[r2SCAN] Ta2AlC/4H-SiC(0001): specific interfacial energy = 0.62 J/m²
[r2SCAN] Ba/diamond(100): specific interfacial energy = 3.62 J/m²